Nb2O5(100) [C2/c] contacted by Pt(111) [Fm-3m] was studied in r2SCAN+rVV10 with HSE06 band edges (remark: this method failed a lab check: a barrier's change between two metals on one substrate), where its electron barrier height equals 0.814 eV and its hole barrier height equals 3.29 eV.